Computed values

Calculations on YAu2In (Fm-3m) (on the lattice of ZrAu2In) with SevenNet-l3i5 (machine-learned potential) (remark: without LO-TO splitting) yield a top optical phonon of 154 cm-1.
Calculations on CsK3Te2 (P-4m2) with PBEsol (remark: without LO-TO splitting) yield a top optical phonon of 122 cm-1.